Simulation summary

At the vdW-DF2 level, Fe5CoRh2 (P4/mmm) (remark: doubtful: it includes the strain energy of another functional's geometry) shows a formation enthalpy of 0.1 eV per atom.